ThNI (P4/nmm)
functional: HSE06+D3(BJ)
lowest zone-center optical phonon frequency (negative if imaginary): 69.15 cm⁻¹

MnP-type PdSi, -3% biaxial (001) strain at constant perpendicular cell length
functional: PBEsol
lowest zone-center optical phonon frequency (negative if imaginary): 111.5 cm⁻¹

SrHfIrAl (F-43m)
functional: r2SCAN
lowest zone-center optical phonon frequency (negative if imaginary): 109.4 cm⁻¹

LiAlTe2 (I-42d)
functional: r2SCAN
lowest zone-center optical phonon frequency (negative if imaginary): 54.53 cm⁻¹
lattice thermal conductivity at 300 K, averaged over x, y and z: 6.899 W/(m·K)
lattice thermal conductivity κ_⊥ (normal to c) at 300 K: 6.156 W/(m·K)
κ_L along the c axis at 300 K: 8.385 W/(m·K)
average lattice thermal conductivity of the isotopically pure crystal at 300 K: 7.192 W/(m·K)

WC-type ZrTe
functional: HISS
lowest zone-center optical phonon frequency (negative if imaginary): 210.8 cm⁻¹

W10AgAu (C2/m)
functional: MACE-MPA-0 (machine-learned potential)
lowest zone-center optical phonon frequency (negative if imaginary): 30.44 cm⁻¹

VTiCN (R3m), at 7.5 GPa
functional: r2SCAN
lowest zone-center optical phonon frequency (negative if imaginary): 200.1 cm⁻¹

LaH2I (P-3m1)
functional: PET-MAD-S 1.6+D3(BJ) (machine-learned potential)
lowest zone-center optical phonon frequency (negative if imaginary): 34.78 cm⁻¹

Ca2LaNbO6 (R3), +2% biaxial (0001) strain at constant perpendicular cell length
functional: PBEsol
lowest zone-center optical phonon frequency (negative if imaginary): 127.6 cm⁻¹
mean clamped-ion dielectric constant: 4.508
long-wavelength index of refraction (isotropic average): 2.123
birefringence (n_e − n_o): -0.061

Na2AgBi (Cmcm)
functional: SevenNet-0 (machine-learned potential)
lowest zone-center optical phonon frequency (negative if imaginary): 39.89 cm⁻¹

RbIn2TlSe4 (P-6m2)
functional: r2SCAN
lowest zone-center optical phonon frequency (negative if imaginary): 33.09 cm⁻¹
mean clamped-ion dielectric constant: 7.685
long-wavelength index of refraction (isotropic average): 2.772

Ta2GeC (P63/mmc)
functional: PBEsol
lowest zone-center optical phonon frequency (negative if imaginary): 77.69 cm⁻¹

IrNiSi4 (P4/mmm)
functional: HSE06
lowest zone-center optical phonon frequency (negative if imaginary): 128.4 cm⁻¹

TaW2S2Se4 (P3m1)
functional: r²SCAN+rVV10
lowest zone-center optical phonon frequency (negative if imaginary): 16.40 cm⁻¹

GaAl5P5Sb (P3m1)
functional: PBEsol
lowest zone-center optical phonon frequency (negative if imaginary): 42.98 cm⁻¹
lattice thermal conductivity at 300 K, averaged over x, y and z: 20.05 W/(m·K)
lattice thermal conductivity κ_⊥ (normal to c) at 300 K: 25.85 W/(m·K)
κ_L along the c axis at 300 K: 8.443 W/(m·K)
average lattice thermal conductivity of the isotopically pure crystal at 300 K: 20.22 W/(m·K)

ZnInSn (P4/nmm), on the lattice of ZnInGa
functional: PET-OMAD-S (machine-learned potential)
lowest zone-center optical phonon frequency (negative if imaginary): -33.37 cm⁻¹